First-principles data

According to r2SCAN, an O atom (bonded to 2 Ga and 1 Zn; 3.42 Å from the defect) at interstitial H (charge +1; as a hydroxyl; nearest metals Ga at 2.4 Å, Zn at 2.5 Å, Zn at 2.6 Å, Ga at 2.7 Å and Ga at 3.0 Å) in amorphous oxide of Ga and Zn in the atomic ratio 2:1 (remark: not checked against measurements; a learned potential made the glass; includes a lasting rearrangement of the glass; without the cell's charged background, about 0.2 eV higher per unit of positive charge; with the core hole its sign may differ) has a ΔEB(O 1s, initial state) with respect to the pristine-film O average of 0.38 eV and a change in the atom's initial-state O 1s binding energy on introducing the defect of 0.76 eV.
According to r2SCAN, an O atom (bonded to 2 In and 1 Ga; 2.72 Å from the defect) at an O vacancy holding two H (charge +2; as one H on metal and a hydroxyl; the missing O was bonded to 2 In and 2 Ga; nearest metals Ga at 1.8 Å, Ga at 1.9 Å, In at 2.7 Å, In at 3.2 Å and Ga at 3.5 Å) in amorphous oxide of In and Ga in the atomic ratio 2:1 (remark: not checked against measurements; a learned potential made the glass; includes a lasting rearrangement of the glass; without the cell's charged background, about 0.2 eV higher per unit of positive charge; with the core hole its sign may differ) has a ΔEB(O 1s, initial state) with respect to the pristine-film O average of 0.24 eV and a change in the atom's initial-state O 1s binding energy on introducing the defect of 0.23 eV.
At the r2SCAN level, an O atom (bonded to 3 Ga; 3.08 Å from the defect) (the lower in shift of 2 such) at interstitial H (charge -1; as a hydroxyl; nearest metals Ga at 2.4 Å, Ga at 2.6 Å, Ga at 2.6 Å, Ga at 2.7 Å and Ga at 2.8 Å) in amorphous Ga2O3 (remark: not checked against measurements; a learned potential made the glass; metals trap two of the electrons; includes a lasting rearrangement of the glass; without the cell's charged background, about 0.2 eV higher per unit of positive charge; with the core hole its sign may differ) shows a ΔEB(O 1s, initial state) with respect to the pristine-film O average of -0.83 eV and a change in the atom's initial-state O 1s binding energy on introducing the defect of -0.63 eV.
At the r2SCAN level, an O atom (bonded to 1 Ga and 2 Zn; 3.56 Å from the defect) at interstitial H (charge +1; as a hydroxyl; nearest metals Ga at 2.3 Å, Zn at 2.3 Å, Ga at 2.6 Å, Ga at 2.7 Å and Ga at 2.8 Å) in amorphous Ga-Zn oxide (Ga:Zn = 5:1) (remark: not checked against measurements; a learned potential made the glass; includes a lasting rearrangement of the glass; without the cell's charged background, about 0.2 eV higher per unit of positive charge; with the core hole its sign may differ) shows a ΔEB(O 1s, initial state) with respect to the pristine-film O average of -0.48 eV and a change in the atom's initial-state O 1s binding energy on introducing the defect of -0.09 eV.
According to r2SCAN, an O atom (bonded to 1 Ga and 3 Zn; 3.32 Å from the defect) at an O vacancy (charge 0; the missing O was bonded to 4 Zn; nearest metals Zn at 1.6 Å, Zn at 1.7 Å, Zn at 1.7 Å, Zn at 2.0 Å and Zn at 3.1 Å) in amorphous oxide of Ga and Zn in the atomic ratio 1:5 (remark: not checked against measurements; a learned potential made the glass; with the core hole its sign may differ) has a ΔEB(O 1s, initial state) with respect to the pristine-film O average of 0.57 eV and a change in the atom's initial-state O 1s binding energy on introducing the defect of -0.07 eV.
At the r2SCAN level, an O atom (bonded to 3 In; 3.79 Å from the defect) at an O vacancy holding one H (charge -1; as H on metal; the missing O was bonded to 3 In; nearest metals In at 1.7 Å, In at 1.9 Å, In at 2.3 Å, Zn at 3.0 Å and In at 3.8 Å) in amorphous oxide of In and Zn in the atomic ratio 5:1 (remark: not checked against measurements; a learned potential made the glass; it may ionize in a larger cell; metals trap two of the electrons, and in HSE06 such forms are almost never as stable as charge +1; without the cell's charged background, about 0.2 eV higher per unit of positive charge; with the core hole its sign may differ) shows a ΔEB(O 1s, initial state) with respect to the pristine-film O average of -0.02 eV and a change in the atom's initial-state O 1s binding energy on introducing the defect of -0.19 eV.
According to r2SCAN, an O atom (bonded to 2 In and 1 Zn; 3.47 Å from the defect) at interstitial H (charge +1; as a hydroxyl; nearest metals Zn at 2.3 Å, Ga at 2.6 Å, In at 2.6 Å, In at 2.7 Å and Ga at 2.9 Å) in amorphous In-Ga-Zn oxide (In:Ga:Zn = 2:3:1) (remark: not checked against measurements; a learned potential made the glass; without the cell's charged background, about 0.2 eV higher per unit of positive charge; with the core hole its sign may differ) has a ΔEB(O 1s, initial state) with respect to the pristine-film O average of -0.04 eV and a change in the atom's initial-state O 1s binding energy on introducing the defect of 0.25 eV.
According to r2SCAN, an O atom (bonded to 3 In and 1 Zn; 3.92 Å from the defect) at an O vacancy (charge 0; the missing O was bonded to 2 Ga and 1 Zn; nearest metals Ga at 1.3 Å, Zn at 1.9 Å, Ga at 2.7 Å, Zn at 2.8 Å and In at 3.4 Å) in amorphous In-Ga-Zn oxide (In:Ga:Zn = 2:1:2) (remark: not checked against measurements; a learned potential made the glass; includes a lasting rearrangement of the glass; with the core hole its sign may differ) has a ΔEB(O 1s, initial state) with respect to the pristine-film O average of -0.21 eV and a change in the atom's initial-state O 1s binding energy on introducing the defect of 0.00 eV.
At the r2SCAN level, an O atom (of a hydroxyl; neighbours Ga at 1.86 Å (which has 4 O), Ga at 1.90 Å (4 O); H at 0.999 Å; 1.0 Å from the defect) at interstitial H (charge -1; as a hydroxyl; nearest metals Ga at 2.4 Å, Ga at 2.5 Å, Ga at 2.5 Å, In at 2.9 Å and Ga at 3.2 Å) in amorphous oxide of In and Ga in the atomic ratio 1:2 (remark: not checked against measurements; a learned potential made the glass; metals trap two of the electrons, and in HSE06 such forms are almost never as stable as charge +1; without the cell's charged background, about 0.2 eV higher per unit of positive charge; with the core hole its sign may differ) shows a ΔEB(O 1s, initial state) with respect to the pristine-film O average of 0.14 eV and a change in the atom's initial-state O 1s binding energy on introducing the defect of -0.14 eV.
According to r2SCAN, an O atom (neighbours Ga at 1.80 Å (which has 4 O), In at 2.07 Å (6 O), In at 2.20 Å (4 O); 2.87 Å from the defect) at an O vacancy with one H 2.6 Å away (charge -1; as H on metal; the missing O was bonded to 2 In and 1 Ga; the metals nearest to the vacant site are Ga at 1.6 Å, In at 1.9 Å, In at 2.0 Å, Ga at 3.6 Å and In at 3.7 Å) in amorphous oxide of In and Ga in the atomic ratio 1:1 (remark: not checked against measurements; a learned potential made the glass; metals trap two of the electrons, and in HSE06 such forms are almost never as stable as charge +1; without the cell's charged background, about 0.2 eV higher per unit of positive charge; with the core hole its sign may differ) has a ΔEB(O 1s, initial state) with respect to the pristine-film O average of 0.11 eV and a change in the atom's initial-state O 1s binding energy on introducing the defect of -0.28 eV.